Calculated properties

Within LAK, a sheet of BiSb3Se3Te3 [Pm] (1 layer) (remark: doubtful) is found to have an electron affinity of 3.88 eV.

Within PBE+D3(BJ), neutral interstitial H (H_i) in ordered Hf0.5Zr0.5SeTe [P3m1] (24-atom cell, from the pure elements) is found to have a formation energy of 0.65 eV.